DFT results

crystal, symmetry, functional, result
Rb2SiO3, P21/c, HSE, calculated VBM–CBM gap 5.18 eV
K3Zn4F12, Im-3m, r²SCAN, average atomic basin volume of potassium from Bader analysis 16.8 Å³; average atomic basin volume of zinc from Bader analysis 8.0 Å³; average atomic basin volume of fluorine from Bader analysis 13.6 Å³
Zr4C3O, Cmmm, r²SCAN, elastic tensor component C11 428 GPa; elastic tensor component C12 107 GPa; elastic tensor component C13 131 GPa; elastic tensor component C22 480 GPa; elastic tensor component C23 104 GPa; elastic tensor component C33 451 GPa
Mo3PdN, Pm-3m, r²SCAN, real part of the dielectric function at 633 nm -0.63; imaginary dielectric function ε2(633 nm) 23
GdCo2In, Pmma, r²SCAN, main component Vzz of the EFG tensor at Gd 8.71 ×10²¹ V/m²; ηQ(Gd) 0.74; unsigned quadrupole coupling constant (QCC) of Gd 267 MHz; highest pure quadrupole resonance frequency of gadolinium 145 MHz; main component Vzz of the EFG tensor at In 4.95 ×10²¹ V/m²; ηQ(In) 0.30
Y2NiAg3, Pmm2, r²SCAN, "ħω_p (intraband, unscreened) 4.62 eV; minimum Drude plasma frequency over polarization directions 3.70 eV; ħω of the lowest plasmon 10.60 eV; Q_LSP (−ε′/ε″) at 633 nm 0.64; solar energy absorption of an opaque layer 34 %; daylight transmission at 10 nm thickness 33 %"
LaTiTaO6, C2, HSE, calculated VBM–CBM gap 5.17 eV
Ag2FeGeS4, I-4, r²SCAN, average atomic basin volume of silver from Bader analysis 21.7 Å³; average atomic basin volume of iron from Bader analysis 13.1 Å³; average atomic basin volume of germanium from Bader analysis 13.4 Å³; average atomic basin volume of sulfur from Bader analysis 25.4 Å³